- GaB2AlN3As (Pm): vdW-DF-cx (remark: doubtful: it includes the strain energy of another functional's geometry) ΔH_mix relative to Ga₃AlN₃As (Pm) and B₃AlN₃As (Pm) 89.26 meV per atom